When N in an interstitial position in baddeleyite-type HfO2 (total spin moment of 0 μB in the +1 charge state and 1 μB in the 0 charge state, with a metastable structure in the 0 charge state) is calculated with r²SCAN (remark: such energies were too low in their lab check), the vertical excitation energy from the defect level to the CBM, initial charge state 0 is 4.23 eV.